* trigonal TaWS₂Se₂ (P3m1, No. 156), neutral Ta vacancy, 24-atom simulation cell: rev-vdW-DF2 average outward displacement of the defect's nearest neighbors 0.047 angstrom, largest displacement of a host atom 0.491 angstrom
* rhombohedral GeSi₅N₈ (R-3m, No. 166), neutral N vacancy (next to 4 Si), 28-atom simulation cell: GGA-PBE average outward displacement of the defect's nearest neighbors 0.033 angstrom, largest displacement of a host atom 0.052 angstrom
* LaCu2In (Fm-3m), neutral In-on-La antisite, 32-atom cell: GGA-PBEsol average outward displacement of the defect's nearest neighbors -0.377 angstrom, largest displacement of a host atom 0.856 angstrom
* monoclinic K₆Si₂O₇ (P2₁/c, No. 14), neutral K vacancy (site 1 of 3), 30-atom simulation cell: r²SCAN average outward displacement of the defect's nearest neighbors 0.133 angstrom, largest displacement of a host atom 0.403 angstrom
* WC-type TaAs, neutral As vacancy, 36-atom simulation cell: GGA-PBEsol average outward displacement of the defect's nearest neighbors -0.028 angstrom, largest displacement of a host atom 0.068 angstrom
* rhombohedral ZnScGaO₄ (R3m, No. 160), neutral Zn vacancy, 28-atom simulation cell: GGA-PBEsol average outward displacement of the defect's nearest neighbors 0.166 angstrom, largest displacement of a host atom 0.191 angstrom
* HfZr3O8 (I-42m), neutral Zr vacancy (site 1 of 2), 24-atom cell: GGA-PBEsol average outward displacement of the defect's nearest neighbors 0.222 angstrom, largest displacement of a host atom 0.295 angstrom
* orthorhombic Cd₃ZnS₂Te₂ (Cmm2, No. 35), neutral Cd vacancy (site 1 of 2), 32-atom simulation cell: r²SCAN average outward displacement of the defect's nearest neighbors -0.307 angstrom, largest displacement of a host atom 0.727 angstrom
* trigonal SnGe₂ (P3m1, No. 156), neutral Ge vacancy (next to 1 Ge and 3 Sn), 24-atom simulation cell: GGA-PBE average outward displacement of the defect's nearest neighbors -0.258 angstrom, largest displacement of a host atom 0.289 angstrom
* cubic BaSrHfTiO₆ (F-43m, No. 216), neutral Ba vacancy, 40-atom simulation cell: GGA-PBE average outward displacement of the defect's nearest neighbors 0.062 angstrom, largest displacement of a host atom 0.064 angstrom
* tetragonal Ga₂SbAs (P-4m2, No. 115), neutral Ga vacancy (next to 4 As), 24-atom simulation cell: LDA average outward displacement of the defect's nearest neighbors -0.203 angstrom, largest displacement of a host atom 0.243 angstrom
* tetragonal Pb₂ZrTiO₆ (P4mm, No. 99), neutral O vacancy (next to 1 Ti), 30-atom simulation cell: LDA average outward displacement of the defect's nearest neighbors 0.179 angstrom, largest displacement of a host atom 0.179 angstrom